| Compound | Space group | System | Functional | Result | expt. |
|---|---|---|---|---|---|
| triclinic K2Si4O9 (potassium tetrasilicate) | P-1 | - | r2SCAN meta-GGA | crystal density 2.35 g cm⁻³; energy relative to competing phases -4 meV/atom; E_coh per atom 5.92 eV/atom | K2Si4O9 (phase not stated): density 2.335 g/cm³ |
| CaBiO2Cl | P21/m | - | r2SCAN+rVV10 | crystal density 5.42 g cm⁻³; energy relative to competing phases -56 meV/atom; E_coh per atom 4.62 eV/atom | - |
| Mg2AsN3 | Imm2 | - | r2SCAN meta-GGA | crystal density 3.80 g cm⁻³; energy relative to competing phases 89 meV/atom; E_coh per atom 4.01 eV/atom | - |
| tetragonal Zn2SnO4 (zinc orthostannate) | I-42d | - | r2SCAN+rVV10 | crystal density 6.17 g cm⁻³; energy relative to competing phases 150 meV/atom; E_coh per atom 4.24 eV/atom | Zn2SnO4 (spinel, Fd-3m): density 6.393 g/cm³ (X-ray density) |
| rhombohedral Zr2BCl2 | R-3m | - | vdW-DF3-opt2 | crystal density 4.63 g cm⁻³; energy relative to competing phases -56 meV/atom; D(E_F) 0.24 per eV per atom | - |
| orthorhombic BaAg2GeS4 | I222 | nonmagnetic calculation | r2SCAN+rVV10 | crystal density 4.93 g cm⁻³; E_coh per atom 4.04 eV/atom | BaAg2GeS4 (tetragonal, I-42m): density 4.93 g/cm³ (calculated from X-ray cell) |
| tetragonal Ag16CdZn7Si8Se32 | I-4 | - | r2SCANh | crystal density 5.39 g cm⁻³; energy relative to competing phases 1 meV/atom | - |
| triclinic Bi3Ge6WO18 | P1 | - | r2SCAN meta-GGA | crystal density 5.85 g cm⁻³; energy relative to competing phases 148 meV/atom; E_coh per atom 4.80 eV/atom | - |